DFT results

dissociation of adsorbed CC(O)CCHO into adsorbed CC(O)CCO and H on Ir(100); harmonic transition-state theory on optB88-vdW//rev-vdW-DF2 (remark: the same calculation in rev-vdW-DF2 missed its lab check on barriers); log10 of the forward rate constant in s⁻¹ at 200 °C 2.8; log10 of the forward rate constant in s⁻¹ at 300 °C 4.7; log10 of the forward rate constant in s⁻¹ at 400 °C 6.0; base-10 logarithm of the per-site reverse rate constant in s⁻¹ at 300 °C and unit coverages 4.0
the reaction Rh(Cp)* + H* → Rh* + CpH* on Rh(211); harmonic transition-state theory on RPBE//rev-vdW-DF2 (remark: an adsorbate's ring lies on the surface, and has nearly left its metal; only an estimate, as no saddle converged); log10 of the forward rate constant in site⁻¹ s⁻¹ at 200 °C and unit coverages 3.9; log10 of the forward rate constant in site⁻¹ s⁻¹ at 300 °C and unit coverages 5.4; log10 of the forward rate constant in site⁻¹ s⁻¹ at 400 °C and unit coverages 6.5